HSE06 predicts that Na2UF8 [No. 139] has a calculated electronic band gap of 4.88 eV.
r²SCAN gives ordered Sn0.5Si0.5C2N4 [No. 215] a calculated electronic band gap of 4.37 eV.